formula	symmetry	system	method	remark	result
Sn<sub>2</sub>GeS<sub>2</sub>Se<sub>4</sub>	No. 12	-	r2SCAN+D3(BJ)-ATM	-	average volume per atom 24.3 Å^3/atom
TiW	No. 67	(110) slab, film 6.4 angstroms in thickness	DFT-PBEsol	-	work function 3.90 eV
La<sub>2</sub>PtSe	No. 194	Pt<sub>Se</sub><sup>×</sup> center, 32 atoms per supercell	DFT-r2SCAN	-	average outward displacement of the defect's nearest neighbors -0.077 Å; maximum host-atom displacement 0.079 Å
scandium oxychloride (ScOCl)	-	Br<sub>Cl</sub> center in a sheet, 1/8 substitution	mTASK	-	theoretical largest spacing between adjacent energy levels near the Fermi level 5.502 eV; theoretical electronic gap between occupied and empty levels 5.502 eV
tantalum disilicide (TaSi<sub>2</sub>)	No. 151	Re<sub>Si</sub> center, 1/18 substitution	HISS+SOC	-	electronic density of states near the Fermi level (within about 0.4 eV) 0.262 states/eV per atom
YBO<sub>2</sub>Se	No. 36	(100) slab, film 11.2 angstroms in thickness	DFT-HSE06	-	ionization potential 5.68 eV
Sn<sub>3</sub>Ge<sub>8</sub>Si<sub>3</sub>	No. 1	In<sub>Si</sub> center (next to 4 Ge), 1/6 substitution	DFT-PBEsol	-	ΔE<sub>sub</sub> 0.20 eV
BaCa<sub>2</sub>Au<sub>2</sub>	No. 36	-	MS2	-	electronic density of states near the Fermi level (within about 0.4 eV) 0.694 states/eV per atom
SrPtGa<sub>3</sub>	No. 107	(100) slab, film 13.1 angstroms in thickness	DFT-HSE06	doubtful	electronic density of states near the Fermi level (within about 0.2 eV) 0.350 states/eV per atom
Pt4Cu3Al	C2/m	(100) surface, 9.9 Å film	r2SCAN+SOC	-	electronic density of states near the Fermi level (within about 0.2 eV) 0.376 states/eV per atom
PbSnSSe	No. 8	(010) slab, film 6.3 angstroms in thickness	DFT (LDA)	-	electron affinity (EA) 4.21 eV
YCu<sub>4</sub>	No. 139	Lu<sub>Y</sub> center, 16.7% Lu-doped	DFT-PBEsol	-	electronic density of states near the Fermi level (within about 0.4 eV) 0.451 states/eV per atom
Cu2CdO4	I41/a	S substituting for O, 1 in 16	DSH	-	theoretical largest spacing between adjacent energy levels near the Fermi level 1.760 eV; theoretical electronic gap between occupied and empty levels 1.760 eV
SbSe<sub>2</sub>	No. 166	two-dimensional (2D) nanosheet, 1L nanosheet	r2SCAN-L	doubtful: it includes the strain energy of another functional's geometry	ΔE<sub>f</sub> -0.13 eV atom⁻¹
Co<sub>5</sub>Ni<sub>3</sub>Si<sub>4</sub>	No. 6	V<sub>Ni</sub><sup>×</sup> center (site 2 of 3), 24 atoms per supercell	r2SCAN+rVV10	-	electronic density of states near the Fermi level (within about 0.4 eV) 0.772 states/eV per atom
Mg4AuZn3	R-3m	(10-10) surface, 4.0 Å film	HSE03	doubtful: it includes the strain energy of another functional's geometry	surface energy 0.89 J/m^2